Calculated properties

Ir5RhPt2Al8 in Fmmm, #69 was studied in MS-PBEl (remark: doubtful: it includes the strain energy of another functional's geometry), where its energy of mixing from Rh3PtAl4 and Ir3PtAl4 in the Pmmm structure equals 0.331 meV/atom.